DFT results

Dy2OS2 in P21/c, at 600 K by DFT-r2SCAN => lattice thermal conductivity along the a axis 1.8 W m⁻¹ K⁻¹, b-axis lattice thermal conductivity 2.2 W m⁻¹ K⁻¹, lattice thermal conductivity along the c axis 1.9 W m⁻¹ K⁻¹
CsGa$_{3}$ in #119, holes by r2SCAN with spin–orbit coupling (remark: The undoped crystal's own electrons and holes change the coefficient by 10 μV/K or more up to 10¹⁹ per cm³ at 600 K and up to 10²⁰ at 900 K, and the second set's often at heavier doping and lower temperature too. Those values hang on the gap, and on giving electrons and holes the same relaxation time. r2SCAN usually makes a gap too narrow. HSE06 gives these bands a gap of 0.43 eV) => S at carrier concentration 1e+18 cm⁻³ and T = 900 K 35 uV/K, S at carrier concentration 1e+19 cm⁻³ and T = 900 K 85 uV/K, S at carrier concentration 1e+20 cm⁻³ and T = 900 K 246 uV/K, S at carrier concentration 1e+21 cm⁻³ and T = 900 K 105 uV/K
Sr2ZnP2 in Ibam by r2SCAN+rVV10 => one-dimensional rms displacement of Sr atoms at 298 K 0.101 angstrom, one-dimensional rms displacement of Zn atoms at 298 K 0.099 angstrom, one-dimensional rms displacement of P atoms at 298 K 0.094 angstrom
Zn$_{2}$GeSiN$_{4}$ in #4 by DFT-r2SCAN => one-dimensional rms displacement of Zn atoms at 298 K 0.068 angstrom, one-dimensional rms displacement of Ge atoms at 298 K 0.053 angstrom, one-dimensional rms displacement of Si atoms at 298 K 0.052 angstrom, one-dimensional rms displacement of N atoms at 298 K 0.062 angstrom
Sc$_{4}$S$_{3}$ in #65 by DFT-r2SCAN => one-dimensional rms displacement of Sc atoms at 298 K 0.086 angstrom, one-dimensional rms displacement of S atoms at 298 K 0.076 angstrom
BaAuSF in Cmme by DFT-r2SCAN => rms displacement u$_{rms}$ of S along [100] at T = 298 K 0.117 angstrom, rms displacement of S along the b axis at 298 K 0.121 angstrom, S c-axis RMS displacement at 298 K 0.114 angstrom, rms displacement u$_{rms}$ of F along [100] at T = 298 K 0.113 angstrom, rms displacement of F along the b axis at 298 K 0.117 angstrom, F c-axis RMS displacement at 298 K 0.119 angstrom
Zr$_{2}$InC MAX phase in #194 by DFT-r2SCAN => Zr c-axis RMS displacement at 298 K 0.057 angstrom, rms displacement of Zr perpendicular to c at 298 K 0.057 angstrom, In c-axis RMS displacement at 298 K 0.067 angstrom, rms displacement of In perpendicular to c at 298 K 0.102 angstrom, C c-axis RMS displacement at 298 K 0.072 angstrom, rms displacement of C perpendicular to c at 298 K 0.064 angstrom
YZnAsO in #129, holes by HSE06 with spin–orbit coupling => S at carrier concentration 1e+18 cm⁻³ and T = 300 K 532 uV/K, S at carrier concentration 1e+19 cm⁻³ and T = 300 K 346 uV/K, S at carrier concentration 1e+20 cm⁻³ and T = 300 K 193 uV/K, S at carrier concentration 1e+21 cm⁻³ and T = 300 K 59 uV/K